Within HSE06, PtCu [P4mm, tetragonal] is found to have a formation energy of -0.15 eV atom⁻¹.
Within rVV10, 3R-NbSe2 (-0.5% biaxial strain in the (0001) plane) is found to have a DOS within ~0.2 eV of E_F of 0.977 states/eV per atom, an average band velocity magnitude at E_F of 2.265 10⁵ m/s, an elastic strain energy of 0.579 meV/atom and a mean in-plane stress (negative in compression) of -0.875 GPa.